| Crystal | Case | Functional | Remark | Lattice contribution to the thermal conductivity at 300 K with 1 × 10¹⁷ defects per cm³ [W/m-K] | Lattice thermal conductivity (LTC) with 1 × 10^18 defects/cm^3 at T = 300 K [W/m-K] | kL (300 K, defect conc. 1e19 cm⁻³) [W/m-K] | Lattice thermal conductivity (LTC) with 1 × 10^20 defects/cm^3 at T = 300 K [W/m-K] | Lattice thermal conductivity κL (300 K, 1e21 defects/cm³) [W/m-K] |
|---|---|---|---|---|---|---|---|---|
| gallium(III) nitride | tantalum-for-gallium substitution (TaGa), charge +2, no free-carrier scattering, averaged over directions | PBEsol (partly with r2SCAN force constants) + T-matrix and Boltzmann transport | the same calculation in r2SCAN missed its lab check on dopants that give free carriers; the defect's scattering is probably a little low; from a small supercell, whose images affect the defect strongly | 224 | 219 | 185 | 95.4 | 32.2 |